r2SCAN+rVV10 gives TaO<sub>2</sub>Br (tantalum dioxide bromide) (Cmcm, orthorhombic) a Ta 5d orbital occupancy per atom of 2.4, an occupied Ta 5d band centre relative to the VBM of -4.49 eV, an O 2p orbital occupancy per atom of 4.8, an occupied O 2p band centre relative to the VBM of -3.76 eV, a Br 4p orbital occupancy per atom of 5.3 and an occupied Br 4p band centre relative to the VBM of -1.51 eV. r²SCAN predicts that Pt<sub>6</sub>B (C2/c, monoclinic) has an avg. Im ε<sub>inter</sub> for λ from 800 to 2500 nm of 47. r²SCAN gives Sr<sub>2</sub>Pt<sub>3</sub>InGe<sub>4</sub> (P-4m2, tetragonal) a CIELAB lightness of 75, a CIE 1976 a* coordinate of -3, a color parameter b* of 1 and a chroma C* of 3. r²SCAN gives HfTiFe<sub>2</sub>Rh<sub>2</sub>Al<sub>2</sub> (P-4m2, tetragonal) a volume of 13.7 Å^3/atom. r²SCAN predicts that RuRhPdPt (P4mm, tetragonal) has a CIELAB lightness of 91, a CIE 1976 a* coordinate of 0.00, a color parameter b* of 2 and a chroma C* of 2. r²SCAN gives Ta<sub>4</sub>Rh<sub>5</sub>Ir (P-1, triclinic) an average Bader volume per Ta atom of 13.1 Å3, an average Bader volume per Rh atom of 16.4 Å3 and an average Bader volume per Ir atom of 18.7 Å3. r2SCAN with spin–orbit coupling predicts that Rb2CdThO4 (P2/m) has a valence-band spin splitting of 0.00 meV, a spin-splitting parameter α of the valence band of 0.00 eV Å, a conduction-band spin splitting of 0.00 meV and a spin-splitting coefficient α for conduction electrons of 0.00 eV Å. r2SCAN+rVV10 predicts that C<sub>9</sub>H<sub>9</sub>Br<sub>3</sub>N<sub>2</sub>O<sub>3</sub> (P-1, triclinic) has a shear elastic modulus of 6.2 GPa, a Young's modulus of 16.3 GPa, a negative ratio of transverse to axial strain of 0.30, a density of 2.36 g cm⁻³, a bulk modulus of 12.0 GPa and an elastic anisotropy index Aᵁ of 13. r2SCAN shifted to the HSE06 gap predicts that Ba<sub>2</sub>NdRuO<sub>6</sub> (C2/m, monoclinic) has a n (λ = 589 nm, E at 23° to a) of 2.36, a n (λ = 589 nm, E at 47° to b) of 2.36 and a RI at 589 nm (43° from the c axis) of 2.41. r²SCAN gives Zr3RhSe (Cmcm) a width of the energy range where the principal components of Re ε differ in sign of 0.00 eV and an avg. Im ε<sub>inter</sub> for λ from 800 to 2500 nm of 36. r²SCAN gives La<sub>2</sub>Co<sub>2</sub>Ge (C2/c, monoclinic) (remark: With all its spins parallel, the crystal lies 4.2 meV per spin above this order in r2SCAN, which is far less than in the model. So its spins don't follow the model, and none of these values can be relied on) an avg. spin mag. moment per Co (own + induced) of 0.80 μ_B. r2SCAN+rVV10 gives YInSe<sub>3</sub> (R3m, rhombohedral) a computed VBM–CBM gap of 1.07 eV.